Calculated properties

Task: estimate the RPBE//rev-vdW-DF2 result for the reaction CH3CH2I* → C2H5* + I* on Mo(110) precovered with 2.9 (CH3)3CN per nm² (1.75 nm² cell) (remark: any barrier to entering the layer is left out).
Answer: energy of the transition state relative to the gas-phase reactant 1.07 eV

Task: estimate the optB88-vdW//rev-vdW-DF2 result for I loss from SiI3OCH3* to give SiI2OCH3* and I* on the Si-terminated (10-12) facet of NbSi2 already carrying 11.7 O adatoms per nm² (1.53 nm² cell) (remark: the same calculation in rev-vdW-DF2 missed its lab check on clean surfaces' barriers; the layer has a lower arrangement that the search missed; the surface itself rearranges; the layer rearranges into a higher form than its reference, and a lower one may exist; may include a further rebuilding of the surface; any barrier to entering the layer is left out).
Answer: energy of the transition state relative to the gas-phase reactant -0.52 eV

Task: estimate the rev-vdW-DF2 result for the reaction SiH3Cl* → SiH2Cl* + H* on Si-terminated IrSi(011) (axes b < a < c) precovered with 8.9 Cl per nm² (1.57 nm² cell) (remark: this method missed its lab check on clean surfaces' barriers; the saddle has no imaginary mode on a rigid slab; any barrier to entering the layer is left out; DFT didn't follow the whole path).
Answer: energy of the transition state relative to the gas-phase reactant 0.22 eV

Task: estimate the rev-vdW-DF2 result for the reaction Rh(CH2CHCHCH2)(Cp)* → Rh(CH2CHCCH2)(Cp)* + H* on Rh(111) precovered with 12.7 H per nm² (1.57 nm² cell) (remark: this method missed its lab check on clean surfaces' barriers; the barrier may be too high, as the path starts above the reactants' lowest state).
Answer: energy of the transition state relative to the gas-phase reactant -0.32 eV

Q: What does r2SCAN+rVV10//rev-vdW-DF2 give for the reaction Ti(CH3)2Cp2* → Ti(CH3)2(Cp)* + (Cp)* on Si-terminated C54-TiSi2(111) precovered with 13.2 H per nm² (1.82 nm² cell) (remark: the same calculation in rev-vdW-DF2 missed its lab check on clean surfaces' barriers; the layer has a lower arrangement that the search missed; the surface itself rearranges; counts from the reactant's rearranged layer; the top may be too high, as its layer is in a higher form than the reactant's; the search may have missed a lower arrangement of the layer; may include a further rebuilding of the surface; a lower path may have been missed)?
A: The energy of the transition state relative to the gas-phase reactant is 1.26 eV.

Task: estimate the RPBE//rev-vdW-DF2 result for SiH4(ads) → SiH3(ads) + H(ads) on WSi2(112) (tetragonal, Si termination, F precoverage 16.9 nm⁻²) (1.24 nm² cell) (remark: the layer has a lower arrangement that the search missed; the surface itself rearranges; the layer rearranges into a higher form than its reference, and a lower one may exist; may include a further rebuilding of the surface).
Answer: energy of the transition state relative to the gas-phase reactant 2.47 eV and energy of the transition state less that on the clean surface, both relative to the gas 1.77 eV

Task: estimate the RPBE//rev-vdW-DF2 result for SiHCl3(ads) → SiHCl2(ads) + Cl(ads) over Cp-precovered (1.9 per nm²) Co/Si-terminated CoSi(100) (1.56 nm² cell) (remark: any barrier to entering the layer is left out; DFT didn't follow the whole path).
Answer: energy of the transition state relative to the gas-phase reactant 0.78 eV

Q: What does RPBE//rev-vdW-DF2 give for the reaction Sc(Me-amd)Cp2* → Sc(cyclo[CCHCHCHCH])(Me-amd)(Cp)* + H* on Al/Sc-terminated Al3Sc(111) precovered with 3.4 C2H5 per nm² (2.03 nm² cell, Me-amd: N,N'-dimethylacetamidinate)?
A: The energy of the transition state relative to the gas-phase reactant is 2.69 eV.

Q: What does r2SCAN+rVV10//rev-vdW-DF2 give for the reaction SiH3CH3* → CH3* + SiH3* on Ru/Si-terminated CsCl-type RuSi(110) precovered with 13.4 O per nm² (0.97 nm² cell) (remark: the same calculation in rev-vdW-DF2 missed its lab check on clean surfaces' barriers; the layer has a lower arrangement that the search missed; the surface itself rearranges; counts from the reactant's rearranged layer; the top may be too high, as its layer is in a higher form than the reactant's; may include a further rebuilding of the surface)?
A: The energy of the transition state relative to the gas-phase reactant is 3.57 eV.

Q: What does RPBE//rev-vdW-DF2 give for bond scission in SiH3CH3* to give CH3* and SiH3* on Si-terminated TaSi2(10-12) with a pre-existing I adlayer of 6.5 atoms per nm² (1.53 nm² cell) (remark: the barrier may be far too high, as the path may not begin at the reactant's lowest pose; the surface itself rearranges; the search may have missed a lower arrangement of the layer; only an estimate, as no saddle converged)?
A: The energy of the transition state relative to the gas-phase reactant is 3.06 eV.

Q: What does r2SCAN+rVV10//rev-vdW-DF2 give for O loss from RuO4* to give RuO3* and O* on the Al-terminated (100) facet of RuAl already carrying 16.7 H adatoms per nm² (1.07 nm² cell) (remark: the same calculation in rev-vdW-DF2 missed its lab check on clean surfaces' barriers; the saddle has no imaginary mode on a rigid slab; the surface itself rearranges; the layer rearranges into a higher form than its reference, and a lower one may exist)?
A: The energy of the transition state relative to the gas-phase reactant is -7.38 eV and the energy of the transition state less that on the clean surface, both relative to the gas is 0.14 eV.

Task: estimate the rev-vdW-DF2 result for AlH(CH3)2(ads) → Al(CH3)2(ads) + H(ads) on θ-CuAl2(001) (Al termination, I precoverage 6.8 nm⁻²) (1.46 nm² cell) (remark: this method missed its lab check on clean surfaces' barriers; the surface itself rearranges; the layer rearranges into a higher form than its reference, and a lower one may exist; any barrier to entering the layer is left out).
Answer: energy of the transition state relative to the gas-phase reactant -0.38 eV

Task: estimate the optB88-vdW//rev-vdW-DF2 result for the reaction AlH(CH3)2* → AlH(CH3)* + CH3* on Al-terminated Al3Ta(110) precovered with 8.6 CH3O per nm² (1.4 nm² cell) (remark: the same calculation in rev-vdW-DF2 missed its lab check on clean surfaces' barriers; the layer has a lower arrangement that the search missed; the surface itself rearranges; the layer rearranges into a higher form than its reference, and a lower one may exist; only an estimate, as no saddle converged).
Answer: energy of the transition state relative to the gas-phase reactant 0.41 eV

Task: estimate the RPBE//rev-vdW-DF2 result for the reaction Al(iPr-amd)Cl2* → Al(iPr-amd)Cl* + Cl* on Al/Cu-terminated η2-CuAl(001) (axes b < c < a) (iPr-amd: N,N'-diisopropylacetamidinate) (remark: the top lies below the separated reactants or products).
Answer: energy of the transition state relative to the gas-phase reactant 0.25 eV

Task: estimate the RPBE//rev-vdW-DF2 result for the SiH3Cl* → SiH2Cl* + H* elementary reaction on Si-terminated PtSi ((011) facet, axes b < a < c) with an Pt precoverage of 17.7 per nm² (1.58 nm² cell) (remark: the path may rise further; only an estimate, as no saddle converged; further bonds break past the saddle; the top lies below the separated reactants or products).
Answer: energy of the transition state relative to the gas-phase reactant 0.20 eV

Q: What does rev-vdW-DF2 give for the reaction H2O2* → 2 OH* on Ir(111) precovered with 1.9 (EtCp) per nm² (1.61 nm² cell) (remark: this method missed its lab check on clean surfaces' barriers; any barrier to entering the layer is left out)?
A: The energy of the transition state relative to the gas-phase reactant is -0.70 eV.

Task: estimate the rev-vdW-DF2 result for the reaction N2H4* → 2 NH2* on Ru(0001) precovered with 2.0 tmm per nm² (1.02 nm² cell, tmm: trimethylenemethane) (remark: this method missed its lab check on clean surfaces' barriers; any barrier to entering the layer is left out).
Answer: energy of the transition state relative to the gas-phase reactant -1.04 eV

Q: What does r2SCAN+rVV10//rev-vdW-DF2 give for the reaction Ni(CH2CHCH2)(Cp)* → Ni(CH2CHCH2)* + (Cp)* on Si-terminated NiSi2(111) precovered with 5.2 CH2CHCH2 per nm² (1.15 nm² cell) (remark: the same calculation in rev-vdW-DF2 missed its lab check on clean surfaces' barriers; counts from the reactant's rearranged layer; the top may be too high, as its layer is in a higher form than the reactant's; the search may have missed a lower arrangement of the layer; a lower path may have been missed; only an estimate, as no saddle converged)?
A: The energy of the transition state relative to the gas-phase reactant is 3.83 eV.

Q: What does RPBE//rev-vdW-DF2 give for Si2Cl6* → 2 SiCl3* on Si-terminated tetragonal MoSi2(112) with 6.5 Cl/nm² preadsorbed (1.24 nm² cell) (remark: the surface itself rearranges; the layer rearranges into a higher form than its reference, and a lower one may exist; may include a further rebuilding of the surface; a lower path, on which other bonds change too, may exist)?
A: The energy of the transition state relative to the gas-phase reactant is 5.90 eV.

Q: What does rev-vdW-DF2 give for AlH(CH3)2(ads) → Al(CH3)2(ads) + H(ads) on acac-precovered (2.4 nm⁻²) Al/Ni-terminated NiAl(110) (1.64 nm² cell, acac: acetylacetonate) (remark: this method missed its lab check on clean surfaces' barriers)?
A: The energy of the transition state relative to the gas-phase reactant is -1.58 eV.